r2SCAN+rVV10 predicts that an N atom (bonded to 5 Mo of the surface) of reacted NF3 (split into N (on Mo) and 3 × F (on Mo)) on O-covered Mo(110) (0.50 ML, threefold sites, 2×1) (adsorbed at a surface density of 0.89 × 10¹⁴ per cm²) (remark: other products may be lower) has a length of the shortest bond from nitrogen to surface molybdenum of 1.92 Å, a maximum N–Mo bond distance to the substrate of 2.44 Å and a vertical distance above the highest heavy atom of the adsorbate-free surface of -1.1 Å.